HgCd<sub>4</sub>S<sub>4</sub>Te(100) slab (space group Imm2), t<sub>film</sub> = 8.5 Å; vdW-DF-cx; electron affinity (EA): 4.12 eV
CuBiO3, (001) film, about 13 Å thick (on the ordered crystal's own axes), with Sb for the outermost Bi; HSEsol+SOC; electron affinity (EA): 5.36 eV
In<sub>5</sub>NP<sub>3</sub>As(010) slab (space group Cm), t<sub>film</sub> = 4.0 Å; r²SCAN; electron affinity (EA): 3.65 eV
HgCd<sub>2</sub>S<sub>2</sub>Te(100) slab (space group Imm2), t<sub>film</sub> = 12.9 Å; GGA-PBEsol; electron affinity (EA): 4.43 eV
ZnPS<sub>3</sub> (space group P-1), ultrathin sheet, number of layers: 2; HSE06+D3; electron affinity (EA): 2.86 eV
monoclinic wolframite-type WCuO<sub>4</sub>(010) slab, t<sub>film</sub> = 5.5 Å; HSEsol (remark: not the ground state); electron affinity (EA): 5.69 eV
MoTe<sub>2</sub>, Al on the Mo site (AlMo) in a sheet, substitution level 1/12; HSE (remark: doubtful); electron affinity (EA): 4.45 eV
PdRb<sub>2</sub>N<sub>2</sub>O<sub>4</sub>Cl<sub>2</sub>(001) slab (space group Cmce), t<sub>film</sub> = 11.6 Å; HSE; electron affinity (EA): 3.42 eV
α-UNa<sub>2</sub>O<sub>4</sub>(100) slab, t<sub>film</sub> = 5.7 Å; HISS+SOC (remark: doubtful: the k-points may have missed a band edge, or a crossing of bands); electron affinity (EA): 2.21 eV
CuNiO2 (space group C2/m), (100) surface, 9.7 Å film; r²SCAN (remark: doubtful); electron affinity (EA): 4.46 eV
CaBa<sub>2</sub>B<sub>2</sub>S<sub>6</sub>(100) slab (space group C2/m), t<sub>film</sub> = 5.0 Å; HSE; electron affinity (EA): 1.46 eV
Cd4HgS4Se (space group R3m), (11-20) surface, 4.2 Å film; r2SCAN+D3(BJ); electron affinity (EA): 3.86 eV